According to r²SCAN+rVV10, W3MoSe6S2 (P3m1) has a B0 of 54 GPa.